Computed values

Calculations on HfSnO4 [#65] (face: (1 0 0)) with r2SCAN meta-GGA yield a (100) surface energy (lowest-energy termination) of 1.17 J/m^2.